At the r2SCAN+rVV10 level, the reaction Si-CH3 + H2 → Si-H + CH4 of one molecule with one Si-CH3 bond in amorphous SiCN:H dielectric whose H atomic fraction is 39% (represented by Si36N22C28H54) (at the saddle point for cleavage of one 1.87 Å bond selected for a low-lying TS, attacked Si coordinated to 2 N and 2 C, departing C to 3 H and 1 Si at 109°, 110° and 114° relative to that bond) (remark: the glass is a bond-switching model; other bonds change too) shows an imaginary frequency (rest of the glass fixed) of 1273 cm^-1, a distance between the attacked Si and the leaving C of 2.24 Å, a d(Si–H) between the attacked atom and the attacking atom from the molecule of 1.74 Å, a distance between the attacking H of the molecule and the transferred H of 1.12 Å and a distance between the leaving C and the transferred H of 1.36 Å.